{"formula": "Si(111), with one H on each top Si atom", "case": "etch step (*Si)2SiF2 + H2O(g) → (*Si)SiF2(OH) + *SiH (H2O breaking the Si-Si back bond; once the site has reacted with 1 HF), 1.15 nm² cell", "xc": "HSE06-D3(BJ)//r2SCAN+rVV10", "remark": "r2SCAN+rVV10 missed its lab check on barriers", "Ea from the adsorbed state [eV]": 1.27, "apparent activation barrier relative to the separated reactants [eV]": 1.07, "Eb,rev [eV]": 1.70, "Ea,overall (largest rise from any state to a later one) [eV]": 1.27}
{"formula": "a-SiO2 with 4.1 OH/nm²", "case": "reaction O-H* + O-SiHCl2* → (O)2SiHCl* + HCl (later ligand exchange; following O-H* + SiHCl3 → O-SiHCl2* + HCl; the grafted Si is bonded to one O of the surface), 1.45 nm² cell", "xc": "rev-vdW-DF2//r2SCAN+rVV10", "remark": "r2SCAN+rVV10 missed its lab check on barriers; one patch of a glass that a learned potential made", "activation energy [eV]": 1.03, "reverse activation energy from the adsorbed products [eV]": 1.05, "overall activation energy, largest rise from any state to a later one, with desorption included [eV]": 1.03}